First-principles data

ordered In0.2Al0.8Sb (No. 44) by r2SCAN+SOC (remark: doubtful) -> electron effective mass 0.30 m_e
Cu3Ga (No. 221) by DFT-HSE06 (remark: doubtful: the k-mesh, or the interpolation on it, may be too coarse) -> density of states within about 0.2 eV of the Fermi level 0.239 states/eV per atom, mean Fermi velocity 13.12 10⁵ m/s